Calculated properties

| formula | space group | system | method | result |
|---|---|---|---|---|
| SnBiP | #12 | - | r²SCAN+rVV10 | elastic stiffness C44 10.0 GPa; elastic stiffness C55 25.1 GPa; elastic stiffness C66 22.6 GPa; elastic stiffness C15 14.1 GPa; elastic stiffness C25 7.2 GPa; elastic stiffness C35 -22.7 GPa |
| Pd2RhTe6 | P-31m | - | r²SCAN+rVV10 | Pd 4d electron count per atom (filled states) 9.1; palladium 4d band centre (filled states only, Fermi level at zero) -3.77 eV; Rh 4d electron count per atom (filled states) 8.3; rhodium 4d band centre (filled states only, Fermi level at zero) -2.81 eV; Te 5s electron count per atom (filled states) 1.9; tellurium 5s band centre (filled states only, Fermi level at zero) -11.63 eV |
| Sn | #141 | - | DFT (r2SCAN) | ρλ figure of merit along the worst transport axis 8.27 ×10⁻¹⁶ Ω m² |
| SrZn₄Si₃ | #123 | - | DFT (r2SCAN) | heat of formation -0.19 eV per atom |
| BaCaMo2O8 | I-4m2 | - | DFT (r2SCAN) | minimum Mo–O interatomic distance 1.76 Å; minimum Ca–O interatomic distance 2.53 Å; minimum Ba–O interatomic distance 2.58 Å |
| Sc₄MgFe | #216 | - | DFT (r2SCAN) | net magnetic moment μ 0.07 μB/atom |
| MgTiIrIn | #99 | - | DFT (r2SCAN) | reflectivity at 450 nm 54 %; reflectivity at 550 nm 53 %; reflectivity at 633 nm 54 %; reflectivity at 650 nm 56 % |
| AlRhNpO₆ | #102 | - | r²SCAN+U | modulus of the Np atomic spin moment with SO coupling 1.01 μ_B |
| Sr2Mg2GeSi | P-6m2 | - | r²SCAN shifted to the HSE06 gap | calculated excess of the optical onset over the energy gap 0.45 eV; absorption threshold for vertical transitions at α = 10 μm⁻¹ 1.45 eV; direct-transition absorption coefficient α(589 nm) 74 per μm; photovoltaic efficiency limit of a 0.5 μm film from direct optical transitions 3.6 % |
| MgGa₅Al | #123 | - | DFT (r2SCAN) | heat of formation 0.03 eV per atom |
| C8H10N4O5 | P-1 | - | r²SCAN+rVV10 | effective mass of electrons 5.30 m_0 |
| Bi2Se2S | Immm | - | r²SCAN+rVV10 | average QTAIM atomic volume of Bi 22.9 Å^3; average QTAIM atomic volume of Se 33.8 Å^3; average QTAIM atomic volume of S 31.4 Å^3 |
| La₂MgNiBi | #123 | - | r²SCAN+rVV10 | Fermi-level DOS including spin-orbit effects 0.51 per eV per atom |
| LiCa₂BiSe₄ | #10 | - | r²SCAN+rVV10 | b-axis hole effective mass 0.65 m_0; effective mass of holes in a direction inclined at 6° to [101] 0.79 m_0; effective mass of holes in a direction inclined at 6° to [101̄] 1.8 m_0 |
| KLiCdS₂ | #12 | - | r²SCAN+rVV10 | heat of formation -1.21 eV per atom |
| Gd2Ir3Al9 | Cmcm | - | DFT (r2SCAN) | largest sphere-integrated spin magnetisation 7.13 μ_B; min E(other magnetic orders) − min E(altermagnetic orders) -1.5 meV per magnetic atom |
| Rb₂BaHgCl₆ | #14 | - | r²SCAN+rVV10 | energy above the convex hull 69 meV per atom; cohesive energy 3.29 eV per atom; theoretical density 3.75 g/cm^3; formation energy with SOC -2.034 eV per atom |
| ZrPd₈Cu₂ | #12 | - | DFT (r2SCAN) | Drude plasma frequency 3.34 eV; root-mean-square Fermi velocity 3.78 ×10⁵ m/s; ρ_0λ product 20.3 ×10⁻¹⁶ Ω m²; lowest free-carrier plasma energy 3.12 eV; largest intraband plasma frequency 3.63 eV; ρλ product along the best axis 17.9 ×10⁻¹⁶ Ω m² |
| C₂₀H₁₉NO₄S | #1 | - | r²SCAN+rVV10 shifted to the HSE06 gap | static refractive index n(0) 1.74; high-frequency relative permittivity 3.02; refractive index at 589 nm 1.78; long-wavelength birefringence 0.230; 589 nm birefringence 0.255; Abbe coefficient 26 |
| Sc | #166 | - | DFT (r2SCAN) | orbital-resolved DOS at E_F for Sc 3d (eV⁻¹ per Sc atom) 0.67 |
| Y₃Fe₄GaO₁₂ | #122 | - | hybrid DFT (HSE06) | maximum absolute local magnetic moment on Fe (atomic-sphere integration) 4.04 μ_B |
| Cs3SrMn2F9 | P-3m1 | - | r²SCAN+U | net magnetic moment μ 0.00 μB/atom |
| Rb2CeCuF8 | P-1 | - | DFT (r2SCAN) | μ_0M_s 0.059 T |
| MgSbS₂I | #12 | - | r²SCAN+rVV10 | m_h* (DOS) 1.8 m_0; valence band effective density of states N_v at room temperature 5.8e+19 per cm³; energy separation ΔE to the next valence band 0.27 eV |
| Sr₅Au₄Sn | #123 | - | DFT (r2SCAN) | average QTAIM atomic volume of Sr 19.8 Å^3; average QTAIM atomic volume of Au 36.0 Å^3; average QTAIM atomic volume of Sn 43.4 Å^3 |
| Ca4Ni | Ibam | - | DFT (r2SCAN) | minimum Ca–Ni interatomic distance 2.92 Å |
| Na3BaEu2BiSb2 | Amm2 | - | r²SCAN+rVV10 | electron effective mass along a 0.12 m_0; effective electron mass in the c direction 0.86 m_0; electron effective mass along the b axis 1.4 m_0 |
| La₂Pd₄PtSn₃ | #115 | 119Sn Mössbauer spectrum | DFT (r2SCAN) | mean IS (vs. CaSnO₃ or SnO₂) 1.77 mm/s |
| NbNiRh2 | P4/mmm | - | DFT (r2SCAN) | Nb 4d electron count per atom (filled states) 4.1; niobium 4d band centre (filled states only, Fermi level at zero) -3.48 eV; Ni 3d electron count per atom (filled states) 8.7; nickel 3d band centre (filled states only, Fermi level at zero) -2.08 eV; Rh 4d electron count per atom (filled states) 8.3; rhodium 4d band centre (filled states only, Fermi level at zero) -3.17 eV |
| Ca₃VI₈ | #166 | - | r²SCAN+U+rVV10 | m*_DOS (electrons) 2.3 m_0; effective density of states in the conduction band at room temperature 8.7e+19 per cm³; energy difference from the first conduction band to the next with the same spin 0.08 eV; hole effective mass m_h* 10 m_0; m_h* (DOS) 7.2 m_0; valence band effective density of states N_v at room temperature 4.8e+20 per cm³ |
| YAg₂ScSe₄ | #10 | - | DFT (r2SCAN) | Ag 4d electron count per atom (filled states) 9.9; occupied Ag 4d band centre relative to the VBM -3.24 eV; Y 4d electron count per atom (filled states) 1.8; Sc 3d electron count per atom (filled states) 1.6; Se 4p electron count per atom (filled states) 4.8; occupied Se 4p band centre relative to the VBM -2.67 eV |
| Ag6CrSiO8 | I41/amd | - | DFT (r2SCAN) | Cr-site V_zz 1.47 ×10²¹ V/m²; quadrupole asymmetry parameter for chromium 0.00; unsigned quadrupole coupling constant (QCC) of Cr 5.32 MHz; position of the highest-frequency peak in the chromium NQR spectrum 2.66 MHz; Si-site V_zz -0.13 ×10²¹ V/m²; quadrupole asymmetry parameter for silicon 0.00 |